{"compound": "Zn2SnSiAs4", "space_group": "I-4, No. 82", "system": "(102) surface", "method": "r2SCAN+rVV10", "surface energy per unit area [J m-2]": 0.9}
{"compound": "Ca4TiN4", "space_group": "P-1, No. 2", "system": "(101) surface", "method": "r²SCAN", "surface energy per unit area [J m-2]": 1.1}
{"compound": "HfTiN", "space_group": "Cmmm, No. 65", "system": "(021) surface", "method": "r²SCAN", "surface energy per unit area [J m-2]": 2.3}
{"compound": "Ca7MnZr8(BO3)16", "space_group": "R-3, No. 148", "system": "(01-12) surface", "method": "r²SCAN", "surface energy per unit area [J m-2]": 0.8}
{"compound": "NaYSi4", "space_group": "I-4m2, No. 119", "system": "(112) surface", "method": "r²SCAN", "surface energy per unit area [J m-2]": 0.7}
{"compound": "anti-Th3P4-type Y4Sb3", "system": "(100) surface", "method": "r²SCAN", "surface energy per unit area [J m-2]": 0.9}
{"compound": "W5Si3", "space_group": "I4/mcm, No. 140", "system": "(001) surface", "method": "r²SCAN", "surface energy per unit area [J m-2]": 2.4}
{"compound": "loellingite FeAs2", "system": "(010) surface, no spin", "method": "r²SCAN", "surface energy per unit area [J m-2]": 1.4}
{"compound": "MoTe", "space_group": "P63/m, No. 176", "system": "(10-10) surface", "method": "GGA-PBEsol", "surface energy per unit area [J m-2]": 0.1}
{"compound": "LaSbO4", "space_group": "P21/c, No. 14", "system": "(012) surface", "method": "r²SCAN", "surface energy per unit area [J m-2]": 1.1}
{"compound": "LiCd2GaTe4", "space_group": "I-4, No. 82", "system": "(102) surface", "method": "r2SCAN+rVV10", "surface energy per unit area [J m-2]": 0.4}
{"compound": "V8N", "space_group": "C2/m, No. 12", "system": "(221) surface", "method": "r²SCAN", "surface energy per unit area [J m-2]": 2.6}